Simulation summary

Compound	Case	Method	Remark	Shortest distance from the molecule's I to an inhibitor's H [angstrom]	Height of the precursor's Hf relative to the undisturbed layer's topmost non-H atom [angstrom]	Bader charge of the adsorbate [e]
amorphous HfO2 with 6.7×10¹⁴ OH/cm²	HfI4 adsorbed on a full inhibitor layer of ethanol (bound by EtOH + OH* → C2H5O* + H2O; 5.9 per nm²), surface cell area 1.19 nm²	r²SCAN+rVV10	one patch of a glass that a learned potential made	2.94	0.4	0.07